Calculated properties

Mg8LaAg4 intermetallic (space group No. 139), neutral missing Mg atom (v_Mg) (14-fold site), 52-atom cell, from the pure elements by DFT (r2SCAN) -> formation energy E_f 1.19 eV
MgCdS2 (magnesium cadmium sulfide) (space group No. 26), (010) face, 7.0 Å film by HSE06+BSE -> binding energy of the lowest Q = 0 exciton 0.919 eV, excitation energy of the lowest-lying bright excitonic state 2.539 eV
Mg3ZrPt2 intermetallic (space group No. 26), (110) face, 11.2 Å film by hybrid DFT (HSE06) (remark: doubtful: it includes the strain energy of another functional's geometry) -> specific surface energy 1.42 J/m^2
BaMgAu (space group P4/nmm), (100) surface, 13.4 Å film by hybrid DFT (HSE06) -> calculated band gap E_g 0.00 eV
LuNbO4 (lutetium niobium oxide) (space group No. 12) by DFT (r2SCAN) -> E_form -3.35 eV atom⁻¹
CaHI (space group No. 129), two-dimensional structure, 3 layers by rev-vdW-DF2 -> E_vac − E_VBM 6.44 eV
Cr5Te6Se2 (space group C2/m), neutral Te-on-Cr antisite (next to 2 Se and 4 Te), 26-atom cell by TASK -> density of states within about 0.4 eV of the Fermi energy 0.270 states/eV per atom, DOS spin polarization near E_F 64.45 %, total magnetization of the cell 26.23 Bohr magnetons, maximum site-projected spin moment 3.639 Bohr magnetons
MnTe2 (space group P-3m1), sheet, 2 layers by hybrid DFT (HSE06) -> calculated band gap E_g 0.00 eV
Ti8Ru3Pd intermetallic (space group No. 123), neutral Ti-on-Ru antisite (Ti_Ru) (site 2 of 2), 48-atom cell by DFT (PBEsol) -> density of states within about 0.4 eV of the Fermi energy 0.950 states/eV per atom
TaNb6C3N4 (space group No. 8), Cl at the N position (Cl_N) (site 4 of 4), 1 in 12 by DFT (PBEsol) -> energy of substitution 2.12 eV
Sr2NiGe2 (space group C2/m), (010) surface, 4.3 Å film by DFT (r2SCAN) -> workfunction 2.54 eV
V7Ir intermetallic (space group No. 139) by DFT (r2SCAN) -> density of states within about 0.4 eV of the Fermi energy 0.961 states/eV per atom
Ni3Ag3Sn2 intermetallic (space group No. 166) by DFT (PBEsol) -> density of states within about 0.2 eV of the Fermi energy 0.418 states/eV per atom
Mg9LaSc2 intermetallic (space group No. 12), Ti at the Sc position (Ti_Sc), 1 in 6 by r2SCAN+D3(BJ) (remark: doubtful: it includes the strain energy of another functional's geometry) -> energy of substitution 0.83 eV
Pb4MgSe4S (space group I4) by PET-MAD-S 1.6 (machine-learned potential) -> cell volume per atom 27.6 Å^3/atom
Cd26FeS27 (cadmium iron sulfide) (space group No. 225) by DFT (r2SCAN) -> lattice constant a 16.33 Å
ZrTiAg intermetallic (space group No. 129) by r2SCAN+D3(BJ)-ATM -> cell volume per atom 18.9 Å^3/atom
Ca2BiS (space group R-3m), (11-20) surface, 8.0 Å film by optPBE-vdW (remark: doubtful) -> density of states within about 0.2 eV of the Fermi energy 0.351 states/eV per atom
NiAl5 intermetallic (space group No. 123) by MACE-MPA-0 (machine-learned potential) -> cell volume per atom 15.0 Å^3/atom
Li2AgAsS4 (space group I-42m) by DFT (r2SCAN) -> calculated band gap E_g 1.73 eV
Hf3ZrS2Se6 (space group No. 8), neutral missing S atom (v_S) (next to 2 Hf and 1 Zr), 36-atom cell, from the pure elements by PET-OMat-S+D3(BJ) (machine-learned potential) -> formation energy E_f 3.42 eV
BaTlAs (barium thallium arsenide) (space group No. 156) by hybrid DFT (HSE06) -> electron effective mass 0.30 m0
Zn3Al intermetallic (space group No. 139) by DFT (PBEsol) -> density of states within about 0.4 eV of the Fermi energy 0.319 states/eV per atom
Zr2InGa2 intermetallic (space group No. 127) by DFT (PBEsol) -> density of states within about 0.4 eV of the Fermi energy 0.477 states/eV per atom, G_VRH 72.92 GPa, Young's modulus E in the Hill approximation 181.0 GPa, C11 188.3 GPa, C12 83.25 GPa, C13 83.16 GPa